DFT results

Compound & Space group & Theory & Polarisation reversal barrier [meV atom⁻¹] \\
\hline
Bi2CoMnO6 & R3, #146 & r2SCAN+U, an upper bound & 37.4 \\